Relaxed structures from a DFT study of interstitial Fe at the 30° Shockley partial in Ge (Fd-3m)

They can include metastable forms and reference structures, such as a clean host or a free molecule. Learned potentials proposed many of the starting structures, and made any amorphous part.

The defect in the dipole's cell (FeGe576, net moment 2 μB), relaxed in r2SCAN:
577
Lattice="21.4749 -19.7064 0.976 20.3655 19.7064 -0.8394 0 0 16.0607" pbc="T T T"
Ge 12.515 9.425 -0.332
Ge 28.771 10.252 -0.284
Ge 17.224 6.146 -0.159
Ge 26.493 6.962 -0.192
Ge 26.471 9.412 -0.198
Ge 14.857 10.234 -0.207
Ge 14.888 12.703 -0.178
Ge 21.94 2.861 -0.053
Ge 17.278 3.688 -0.093
Ge 24.242 3.686 -0.082
Ge 24.187 6.14 -0.137
Ge 19.546 6.96 -0.132
Ge 19.526 9.418 -0.144
Ge 21.846 10.235 -0.143
Ge 21.855 12.694 -0.11
Ge 17.228 13.518 -0.114
Ge 24.17 13.514 -0.14
Ge 24.207 15.971 -0.071
Ge 17.312 15.978 -0.018
Ge 19.643 16.81 -0.004
Ge 19.743 -0.416 0.087
Ge 15.198 0.406 0.073
Ge 22.042 0.405 0.063
Ge 12.934 -0.428 0.154
Ge 12.967 -2.9 0.286
Ge 26.86 -2.866 0.276
Ge 29.325 -6.954 0.429
Ge 10.746 -6.302 0.459
Ge 10.739 -3.895 0.459
Ge 31.673 -3.641 0.493
Ge 8.41 -7.023 0.584
Ge 31.668 -6.121 0.556
Ge 6.143 -2.894 0.704
Ge 34.046 -2.839 0.887
Ge 6.206 -0.408 0.879
Ge 3.951 0.429 0.978
Ge 41.308 -0.423 1.118
Ge 39.026 0.422 1.179
Ge 4.234 2.887 1.205
Ge 34.263 -0.385 1.347
Ge 6.603 3.688 1.284
Ge 6.648 6.155 1.371
Ge 34.561 3.782 1.502
Ge 34.581 6.216 1.542
Ge 8.997 6.939 1.583
Ge 32.259 2.995 1.711
Ge 29.957 7.005 1.663
Ge 29.942 9.446 1.69
Ge 11.35 10.257 1.654
Ge 9.601 -0.653 1.794
Ge 11.434 2.812 1.755
Ge 13.754 3.672 1.834
Ge 13.712 6.138 1.75
Ge 27.666 6.149 1.8
Ge 16.041 6.959 1.833
Ge 16.032 9.422 1.815
Ge 25.313 10.228 1.819
Ge 25.314 12.678 1.847
Ge 18.456 2.864 1.939
Ge 25.413 2.865 1.925
Ge 20.768 3.682 1.942
Ge 27.709 3.693 1.852
Ge 20.712 6.138 1.885
Ge 23.025 6.956 1.872
Ge 23.002 9.411 1.86
Ge 18.361 10.237 1.861
Ge 18.379 12.698 1.896
Ge 20.706 13.518 1.91
Ge 30.096 -0.407 2.031
Ge 25.54 0.41 2.023
Ge 20.767 15.976 1.993
Ge 23.086 16.808 1.966
Ge 16.284 -0.419 2.135
Ge 23.242 -0.418 2.064
Ge 11.749 0.385 2.134
Ge 18.583 0.41 2.092
Ge 18.771 -16.812 2.196
Ge 21.092 -15.982 2.174
Ge 21.14 -13.524 2.248
Ge 21.055 -3.69 2.212
Ge 16.414 -2.875 2.224
Ge 23.364 -2.872 2.217
Ge 16.525 -12.684 2.306
Ge 23.466 -12.707 2.265
Ge 16.523 -10.235 2.332
Ge 23.479 -10.245 2.297
Ge 18.834 -9.418 2.293
Ge 25.808 -9.432 2.345
Ge 18.808 -6.964 2.28
Ge 25.794 -6.968 2.324
Ge 14.169 -6.165 2.346
Ge 21.12 -6.146 2.269
Ge 14.124 -3.71 2.291
Ge 28.081 -3.682 2.316
Ge 28.123 -6.148 2.406
Ge 9.582 -3.009 2.434
Ge 30.409 -2.833 2.408
Ge 32.242 0.64 2.359
Ge 30.492 -10.281 2.515
Ge 11.894 -9.461 2.454
Ge 11.879 -7.022 2.479
Ge 32.851 -6.969 2.592
Ge 7.255 -6.216 2.611
Ge 7.277 -3.778 2.657
Ge 35.195 -6.166 2.792
Ge 7.581 0.376 2.803
Ge 35.241 -3.697 2.881
Ge 37.614 -2.895 2.958
Ge 2.841 -0.426 2.981
Ge 0.56 0.419 3.042
Ge 37.9 -0.435 3.174
Ge 35.641 0.4 3.269
Ge 7.802 2.824 3.273
Ge 35.7 2.887 3.447
Ge 10.177 6.08 3.628
Ge 33.426 7.018 3.567
Ge 10.173 3.584 3.689
Ge 31.097 3.885 3.681
Ge 31.09 6.292 3.685
Ge 12.513 6.934 3.733
Ge 12.518 9.416 3.69
Ge 28.787 10.238 3.728
Ge 26.504 6.966 3.817
Ge 26.477 9.418 3.813
Ge 14.853 10.24 3.809
Ge 14.876 12.713 3.84
Ge 14.948 2.855 3.886
Ge 28.868 2.888 3.859
Ge 17.271 3.68 3.926
Ge 24.248 3.686 3.929
Ge 17.218 6.14 3.858
Ge 24.197 6.141 3.875
Ge 19.541 6.956 3.885
Ge 19.526 9.415 3.87
Ge 21.846 10.235 3.872
Ge 21.862 12.694 3.904
Ge 17.217 13.519 3.906
Ge 24.181 13.515 3.873
Ge 24.233 15.973 3.941
Ge 28.905 0.417 4.003
Ge 21.946 2.864 3.96
Ge 17.268 15.98 3.994
Ge 19.608 16.809 4.009
Ge 19.787 -0.412 4.09
Ge 26.637 -0.414 4.079
Ge 15.073 0.403 4.123
Ge 22.084 0.41 4.066
Ge 22.225 -16.815 4.174
Ge 17.637 -15.977 4.226
Ge 24.563 -15.985 4.197
Ge 17.583 -3.694 4.232
Ge 24.552 -3.696 4.243
Ge 19.881 -2.868 4.203
Ge 12.765 -0.454 4.233
Ge 17.671 -13.521 4.293
Ge 24.621 -13.524 4.276
Ge 19.986 -12.7 4.265
Ge 26.96 -12.714 4.343
Ge 19.991 -10.242 4.296
Ge 15.364 -9.42 4.349
Ge 22.311 -9.425 4.3
Ge 15.341 -6.971 4.342
Ge 22.287 -6.967 4.285
Ge 24.609 -6.154 4.314
Ge 17.646 -6.148 4.288
Ge 12.969 -2.902 4.309
Ge 26.868 -2.864 4.279
Ge 13.065 -10.259 4.432
Ge 26.985 -10.244 4.368
Ge 29.333 -6.948 4.442
Ge 29.324 -9.432 4.492
Ge 10.698 -6.172 4.484
Ge 31.673 -6.098 4.547
Ge 10.682 -3.709 4.492
Ge 31.686 -3.604 4.482
Ge 8.406 -7.021 4.599
Ge 6.19 -2.925 4.712
Ge 6.406 -0.458 4.826
Ge 34.077 -2.857 4.888
Ge 4.107 0.409 4.943
Ge 32.313 0.637 4.927
Ge 41.238 -0.425 5.171
Ge 38.955 0.416 5.241
Ge 4.258 2.878 5.208
Ge 34.454 -0.422 5.25
Ge 6.618 3.68 5.279
Ge 6.658 6.15 5.375
Ge 34.587 3.779 5.474
Ge 34.591 6.216 5.546
Ge 32.291 2.993 5.587
Ge 9.003 6.94 5.593
Ge 29.948 7.025 5.728
Ge 29.94 9.459 5.733
Ge 11.346 10.27 5.663
Ge 11.404 2.793 5.786
Ge 13.703 6.121 5.772
Ge 27.658 6.16 5.823
Ge 16.034 6.951 5.849
Ge 16.028 9.418 5.827
Ge 25.313 10.225 5.833
Ge 30.264 -0.364 5.931
Ge 25.407 2.87 5.945
Ge 13.738 3.651 5.856
Ge 27.699 3.706 5.861
Ge 20.715 6.139 5.898
Ge 23.027 6.956 5.883
Ge 23.002 9.409 5.874
Ge 18.359 10.232 5.875
Ge 18.382 12.694 5.906
Ge 25.309 12.674 5.868
Ge 20.709 13.517 5.919
Ge 18.461 2.865 5.952
Ge 20.771 3.683 5.956
Ge 20.763 15.976 5.993
Ge 23.089 16.809 5.967
Ge 16.322 -0.419 6.101
Ge 23.218 -0.416 6.107
Ge 18.611 0.411 6.075
Ge 25.508 0.415 6.079
Ge 18.757 -16.816 6.216
Ge 21.082 -15.983 6.196
Ge 21.049 -3.691 6.221
Ge 16.421 -2.875 6.233
Ge 23.354 -2.871 6.22
Ge 21.134 -13.524 6.267
Ge 16.531 -12.681 6.314
Ge 23.46 -12.701 6.283
Ge 16.524 -10.232 6.346
Ge 23.479 -10.24 6.312
Ge 18.835 -9.417 6.309
Ge 18.806 -6.963 6.299
Ge 25.801 -6.959 6.337
Ge 21.117 -6.146 6.285
Ge 14.131 -3.712 6.314
Ge 28.092 -3.661 6.323
Ge 11.574 0.357 6.258
Ge 11.894 -9.459 6.443
Ge 25.81 -9.425 6.362
Ge 11.884 -7.024 6.443
Ge 14.176 -6.165 6.354
Ge 28.133 -6.132 6.415
Ge 30.428 -2.801 6.397
Ge 30.493 -10.28 6.528
Ge 32.837 -6.949 6.6
Ge 7.248 -6.224 6.633
Ge 9.55 -2.999 6.585
Ge 7.257 -3.787 6.707
Ge 35.183 -6.16 6.816
Ge 35.219 -3.691 6.92
Ge 2.907 -0.423 6.935
Ge 7.394 0.414 6.929
Ge 37.585 -2.887 6.987
Ge 0.624 0.418 7.007
Ge 37.765 -0.418 7.233
Ge 9.53 -0.647 7.26
Ge 35.471 0.449 7.337
Ge 7.766 2.847 7.308
Ge 35.66 2.917 7.468
Ge 10.167 6.086 7.647
Ge 33.431 7.017 7.576
Ge 10.154 3.592 7.71
Ge 31.147 3.72 7.664
Ge 31.135 6.177 7.685
Ge 12.506 6.938 7.746
Ge 12.515 9.421 7.698
Ge 28.77 10.255 7.748
Ge 26.491 6.966 7.835
Ge 26.471 9.415 7.83
Ge 14.854 10.237 7.822
Ge 14.881 12.708 7.849
Ge 14.964 2.854 7.899
Ge 28.864 2.899 7.864
Ge 17.278 3.688 7.939
Ge 24.241 3.688 7.946
Ge 17.225 6.146 7.872
Ge 24.187 6.141 7.893
Ge 19.547 6.96 7.899
Ge 19.527 9.418 7.886
Ge 21.847 10.235 7.888
Ge 21.854 12.694 7.921
Ge 17.222 13.519 7.914
Ge 24.17 13.514 7.89
Ge 29.065 0.451 7.953
Ge 21.94 2.862 7.977
Ge 17.28 15.98 8
Ge 24.207 15.971 7.959
Ge 19.622 16.809 8.016
Ge 19.743 -0.415 8.118
Ge 26.755 -0.405 8.055
Ge 15.198 0.406 8.106
Ge 22.042 0.406 8.094
Ge 22.238 -16.816 8.18
Ge 17.618 -15.981 8.244
Ge 24.576 -15.988 8.2
Ge 24.534 -3.689 8.243
Ge 19.882 -2.869 8.221
Ge 12.934 -0.428 8.186
Ge 17.662 -13.522 8.309
Ge 24.626 -13.527 8.283
Ge 19.98 -12.702 8.282
Ge 19.991 -10.243 8.312
Ge 22.31 -9.425 8.316
Ge 22.291 -6.966 8.299
Ge 17.637 -6.147 8.305
Ge 24.612 -6.149 8.325
Ge 17.581 -3.691 8.25
Ge 12.968 -2.899 8.319
Ge 26.843 -2.859 8.267
Ge 26.966 -12.722 8.352
Ge 13.049 -10.243 8.445
Ge 26.985 -10.25 8.381
Ge 15.36 -9.425 8.365
Ge 15.331 -6.975 8.36
Ge 29.322 -9.432 8.505
Ge 29.323 -6.948 8.456
Ge 10.746 -6.301 8.491
Ge 10.74 -3.895 8.492
Ge 31.645 -3.592 8.496
Ge 8.41 -7.021 8.615
Ge 31.658 -6.089 8.563
Ge 6.144 -2.895 8.735
Ge 34.022 -2.839 8.923
Ge 6.205 -0.409 8.911
Ge 3.949 0.429 9.009
Ge 41.309 -0.425 9.14
Ge 39.028 0.418 9.197
Ge 4.234 2.887 9.235
Ge 34.292 -0.392 9.342
Ge 6.603 3.688 9.314
Ge 6.647 6.156 9.401
Ge 34.567 3.777 9.518
Ge 34.586 6.214 9.563
Ge 8.996 6.941 9.613
Ge 32.255 3.024 9.709
Ge 29.956 7.014 9.696
Ge 29.942 9.452 9.724
Ge 11.346 10.268 9.675
Ge 9.601 -0.653 9.827
Ge 11.435 2.812 9.786
Ge 13.713 6.138 9.781
Ge 27.663 6.163 9.83
Ge 16.03 9.425 9.843
Ge 25.314 10.228 9.85
Ge 13.755 3.672 9.865
Ge 27.705 3.711 9.879
Ge 20.713 6.138 9.916
Ge 16.041 6.96 9.863
Ge 23.026 6.956 9.903
Ge 23.003 9.411 9.892
Ge 18.36 10.239 9.891
Ge 18.376 12.701 9.925
Ge 25.314 12.678 9.878
Ge 20.703 13.519 9.938
Ge 30.092 -0.382 10.048
Ge 25.551 0.415 10.048
Ge 18.457 2.864 9.97
Ge 25.415 2.87 9.953
Ge 20.769 3.682 9.974
Ge 20.756 15.978 10.014
Ge 23.079 16.808 9.991
Ge 23.251 -0.415 10.092
Ge 18.584 0.409 10.123
Ge 18.769 -16.816 10.22
Ge 21.09 -15.985 10.202
Ge 21.06 -3.688 10.239
Ge 23.371 -2.869 10.241
Ge 16.285 -0.419 10.166
Ge 11.749 0.385 10.166
Ge 21.138 -13.526 10.278
Ge 16.527 -12.682 10.334
Ge 23.464 -12.708 10.295
Ge 23.476 -10.247 10.326
Ge 18.835 -9.417 10.322
Ge 18.81 -6.963 10.309
Ge 21.122 -6.144 10.298
Ge 14.126 -3.709 10.323
Ge 28.012 -3.684 10.307
Ge 16.418 -2.874 10.256
Ge 32.269 0.657 10.273
Ge 16.524 -10.233 10.361
Ge 25.804 -9.434 10.375
Ge 25.788 -6.971 10.352
Ge 14.171 -6.163 10.377
Ge 28.114 -6.147 10.43
Ge 30.304 -2.826 10.376
Ge 30.491 -10.278 10.544
Ge 11.895 -9.459 10.485
Ge 11.881 -7.02 10.511
Ge 9.581 -3.009 10.466
Ge 32.844 -6.951 10.603
Ge 7.255 -6.217 10.643
Ge 7.277 -3.778 10.688
Ge 35.192 -6.162 10.823
Ge 7.58 0.376 10.835
Ge 35.224 -3.694 10.917
Ge 37.603 -2.894 10.992
Ge 2.834 -0.425 11.011
Ge 0.551 0.417 11.072
Ge 37.91 -0.437 11.194
Ge 35.658 0.408 11.269
Ge 7.802 2.825 11.304
Ge 35.703 2.891 11.471
Ge 33.432 7.014 11.593
Ge 10.172 3.586 11.719
Ge 31.098 3.885 11.7
Ge 10.176 6.082 11.657
Ge 31.095 6.292 11.713
Ge 12.516 9.425 11.714
Ge 12.511 6.94 11.76
Ge 26.477 9.419 11.846
Ge 14.853 10.242 11.838
Ge 28.788 10.236 11.763
Ge 14.949 2.855 11.917
Ge 28.862 2.911 11.884
Ge 17.218 6.141 11.888
Ge 24.198 6.14 11.907
Ge 19.541 6.957 11.915
Ge 26.504 6.968 11.851
Ge 19.525 9.417 11.9
Ge 21.846 10.236 11.902
Ge 14.877 12.715 11.87
Ge 21.861 12.695 11.933
Ge 17.217 13.522 11.938
Ge 24.179 13.515 11.903
Ge 28.927 0.45 12.036
Ge 21.949 2.863 11.99
Ge 17.271 3.68 11.956
Ge 24.252 3.685 11.961
Ge 17.272 15.984 12.025
Ge 24.228 15.974 11.968
Ge 19.61 16.811 12.037
Ge 19.792 -0.413 12.12
Ge 26.657 -0.397 12.106
Ge 22.09 0.409 12.096
Ge 22.221 -16.816 12.203
Ge 24.56 -15.987 12.227
Ge 19.89 -2.868 12.235
Ge 15.073 0.403 12.154
Ge 17.638 -15.975 12.251
Ge 17.673 -13.519 12.321
Ge 24.618 -13.526 12.306
Ge 19.988 -12.699 12.295
Ge 19.992 -10.241 12.326
Ge 22.311 -9.424 12.331
Ge 22.289 -6.965 12.316
Ge 24.611 -6.152 12.345
Ge 17.648 -6.148 12.318
Ge 17.59 -3.694 12.263
Ge 24.548 -3.691 12.276
Ge 12.969 -2.902 12.34
Ge 26.859 -2.85 12.298
Ge 12.766 -0.454 12.264
Ge 26.958 -12.716 12.373
Ge 26.98 -10.246 12.397
Ge 15.366 -9.42 12.379
Ge 15.343 -6.97 12.372
Ge 31.494 -3.649 12.434
Ge 13.068 -10.262 12.461
Ge 29.319 -9.432 12.52
Ge 29.325 -6.948 12.469
Ge 10.699 -6.173 12.515
Ge 10.682 -3.71 12.523
Ge 8.406 -7.022 12.632
Ge 31.672 -6.111 12.575
Ge 6.186 -2.924 12.741
Ge 32.426 0.694 12.789
Ge 6.403 -0.457 12.856
Ge 34.166 -2.85 12.976
Ge 4.102 0.409 12.973
Ge 41.228 -0.423 13.205
Ge 4.256 2.879 13.238
Ge 34.57 -0.387 13.309
Ge 38.941 0.418 13.277
Ge 6.617 3.681 13.309
Fe 32.21 -1.587 13.385
Ge 6.658 6.152 13.405
Ge 34.589 3.772 13.507
Ge 32.286 2.99 13.614
Ge 34.592 6.211 13.575
Ge 9.003 6.943 13.622
Ge 11.348 10.278 13.689
Ge 11.403 2.794 13.816
Ge 13.701 6.125 13.801
Ge 29.954 7.012 13.763
Ge 29.943 9.45 13.766
Ge 13.737 3.654 13.885
Ge 27.702 3.705 13.898
Ge 20.715 6.139 13.928
Ge 27.66 6.158 13.857
Ge 16.034 6.952 13.878
Ge 23.027 6.955 13.913
Ge 16.028 9.417 13.856
Ge 23.001 9.409 13.905
Ge 18.359 10.232 13.905
Ge 25.312 10.224 13.866
Ge 18.383 12.694 13.937
Ge 25.308 12.674 13.898
Ge 20.709 13.518 13.95
Ge 30.231 -0.378 13.981
Ge 18.462 2.864 13.982
Ge 25.411 2.868 13.979
Ge 20.773 3.683 13.986
Ge 20.765 15.978 14.023
Ge 23.09 16.809 13.997
Ge 16.323 -0.42 14.131
Ge 23.224 -0.417 14.138
Ge 18.612 0.41 14.104
Ge 25.516 0.412 14.111
Ge 18.753 -16.814 14.246
Ge 21.078 -15.984 14.226
Ge 21.132 -13.525 14.297
Ge 16.532 -12.683 14.344
Ge 23.458 -12.704 14.314
Ge 23.475 -10.244 14.343
Ge 18.835 -9.417 14.34
Ge 18.807 -6.963 14.329
Ge 21.119 -6.146 14.317
Ge 14.132 -3.713 14.344
Ge 21.057 -3.69 14.257
Ge 16.422 -2.876 14.262
Ge 23.365 -2.871 14.263
Ge 11.574 0.358 14.288
Ge 16.524 -10.234 14.376
Ge 25.805 -9.432 14.393
Ge 25.795 -6.969 14.369
Ge 14.176 -6.167 14.385
Ge 28.126 -6.145 14.448
Ge 28.038 -3.676 14.358
Ge 11.895 -9.464 14.472
Ge 11.885 -7.027 14.473
Ge 30.368 -2.9 14.502
Ge 30.494 -10.276 14.557
Ge 32.847 -6.937 14.639
Ge 9.548 -2.999 14.614
Ge 7.247 -6.223 14.664
Ge 7.254 -3.787 14.736
Ge 35.199 -6.154 14.853
Ge 35.295 -3.685 14.981
Ge 37.632 -2.879 15.04
Ge 2.903 -0.422 14.966
Ge 0.617 0.419 15.041
Ge 7.394 0.415 14.958
Ge 9.53 -0.647 15.289
Ge 37.756 -0.406 15.284
Ge 7.765 2.848 15.337
Ge 35.466 0.493 15.42
Ge 35.667 2.948 15.517
Ge 33.431 7.008 15.607
Ge 10.154 3.593 15.74
Ge 31.146 3.681 15.716
Ge 10.167 6.088 15.676
Ge 31.139 6.151 15.718
Ge 12.506 6.941 15.775
Ge 14.964 2.855 15.928
Ge 28.86 2.867 15.896
Ge 29.058 0.411 16.004
Ge 26.745 -0.417 16.099
Ge 22.236 -16.815 16.211
Ge 24.574 -15.989 16.231
Ge 17.626 -15.969 16.279
Ge 17.666 -13.514 16.342
Ge 24.625 -13.528 16.314
Ge 19.983 -12.698 16.314
Ge 19.993 -10.241 16.343
Ge 22.312 -9.424 16.348
Ge 22.292 -6.966 16.331
Ge 17.636 -6.149 16.336
Ge 17.58 -3.693 16.28
Ge 24.544 -3.692 16.294
Ge 19.882 -2.87 16.253
Ge 26.966 -12.724 16.383
Ge 26.985 -10.252 16.411
Ge 15.358 -9.429 16.396
Ge 15.33 -6.978 16.39
Ge 24.614 -6.151 16.359
Ge 13.048 -10.249 16.476
Ge 29.322 -9.437 16.536
